DFT results

We ran DD-PBE0 on HSE06 geometries on Ca on Al's site next to Ti on Al's site in wurtzite AlN (P63mc) (charge +1, spin 1/2, about C1 symmetry, nucleus: Al with 4 N at 1.86 to 1.94 Å, 1.94 Å from the atom with the most spin) and found that its ²⁷Al quadrupolar coupling constant is 9.62 MHz and its N↑ − N↓ in the atom's Voronoi cell is -0.001 electrons.

We ran r2SCAN on HSE06 geometries on the (Mg_Al–Mg_Al) defect complex in corundum (Al2O3) (charge -1, spin 1/2, about C1 symmetry, nucleus: Al with 6 O at 1.83 to 2.01 Å, 1.83 Å from the atom with the most spin) and found that its ²⁷Al quadrupolar coupling constant is 3.08 MHz and its N↑ − N↓ in the atom's Voronoi cell is -0.007 electrons.

We ran DD-PBE0 on HSE06 geometries on Al on Sn's site next to N on O's site in rutile SnO2 (P42/mnm) (charge -1, spin 1/2, about C2v symmetry, nucleus: Al with 5 O at 1.92 to 1.97 Å and 1 N at 2.03 Å, part of the defect, 2.03 Å from the atom with the most spin) and found that its ²⁷Al quadrupolar coupling constant is 4.00 MHz and its N↑ − N↓ in the atom's Voronoi cell is -0.005 electrons.